orthorhombic MgHf3Ti2Ni6 (space group Immm)
functional: r2SCAN
ΔEf: -0.4 eV per atom

Nb3WMo2 (space group Cm), (010) surface, 6.4 Å film
functional: BEEF-vdW
work function Φ: 4.3 eV

rhombohedral RbNaLiAsCl6 (space group R3)
functional: SevenNet-l3i5+D3(BJ) (machine-learned potential)
ΔEf: -1.5 eV per atom

monoclinic TaWMoSe6 (space group Cm), 2D form, 1 monolayer
functional: r2SCAN-L
mean density of states in a window of roughly ±0.2 eV centred on EF: 0.452 states/eV per atom

monoclinic Sc2Pd2Ge3 (space group P21/m), H_i^× center, 28-atom host supercell, chemical potentials taken from the elemental phases
functional: LDA
remark: doubtful: it includes the strain energy of another functional's geometry
formation energy E_f: -0.1 eV

monoclinic In2Ge2O7, Ir_In center, sublattice concentration 1/6
functional: PBE0
theoretical ε(lowest unoccupied) − ε(highest occupied): 2.631 eV

monoclinic MnFe2Ni3 (space group C2/m), (100) surface plane, 3.7 Å thin film
functional: PBEsol
mean density of states in a window of roughly ±0.2 eV centred on EF: 1.362 states/eV per atom
spin polarisation near the Fermi level: -50.39 %
maximum site-projected spin moment: 2.859 μB

TiNb2V (space group F-43m), (110) surface, 9.0 Å film
functional: PBEsol
γ_surf: 2.2 J m⁻²

monoclinic Sc6Te3SeS2 (space group C2/m), (010) surface plane, 11.6 Å thin film
functional: PBEsol
work function Φ: 3.2 eV

monoclinic Ni2CuAl4 (space group C2/m)
functional: optPBE-vdW
remark: doubtful
mean density of states in a window of roughly ±0.4 eV centred on EF: 0.321 states/eV per atom

monoclinic In2Ga4PAs5 (space group Cm), Pb_In center (next to 2 As and 2 P), sublattice concentration 1/6
functional: r2SCAN+SOC
remark: doubtful: it includes the strain energy of another functional's geometry
substitutional energy: 1.7 eV

trigonal TlCdAsBr6 (space group P312), (11-20) surface plane, 13.9 Å thin film
functional: r2SCAN
E_vac − E_CBM: 3.8 eV

Co (space group P6/mmm), (0001) surface, 3.2 Å film
functional: LDA
net magnetic moment μ: 1.7 μ_B/atom

monoclinic Gd2SCl4 (space group C2/c), (001) surface plane, 6.8 Å thin film
functional: r2SCAN
maximum site-projected spin moment: 6.994 μB

cubic CrMn2Si (space group Fm-3m), (110) surface plane, 3.9 Å thin film
functional: PBEsol+SOC
remark: doubtful
net magnetic moment μ: 0.5 μ_B/atom

orthorhombic Zr2Ni3 (space group Cmce)
functional: r2SCAN
ΔEf: -0.4 eV per atom

wolframite-type GaTaO4 (space group P2/c), Sr_Ta center, sublattice concentration 1/4
functional: PET-OMat-S (machine-learned potential)
substitutional energy: 6.8 eV

BSe (space group P-3m1), sheet, 3 layers
functional: HSE06+D3
cleavage energy Ecl: 0.2 J m⁻²

Ba6Al2Sb4SO17 (space group C2/m)
functional: r2SCAN+SOC
mean density of states in a window of roughly ±0.4 eV centred on EF: 0.065 states/eV per atom

NbNi2Sn (space group Fm-3m), (110) surface, 6.5 Å film
functional: r2SCAN
γ_surf: 1.6 J m⁻²

trigonal La2Pd6In (space group P-3m1), (10-11) surface plane, 11.6 Å thin film
functional: r2SCAN
mean density of states in a window of roughly ±0.2 eV centred on EF: 0.307 states/eV per atom

CsCl-type CoSi (space group Pm-3m), In substituting for Co, 1 in 16
functional: SevenNet-0 (machine-learned potential)
substitutional energy: 3.5 eV

tetragonal TaSiTe (space group P4/nmm), V_Si^× center, 24-atom host supercell, chemical potentials taken from the elemental phases
functional: r2SCAN+rVV10
formation energy E_f: 2.9 eV

monoclinic Hf3Zr2S6Se4 (space group Cm)
functional: r2SCAN+D3(BJ)
ΔEf: -1.8 eV per atom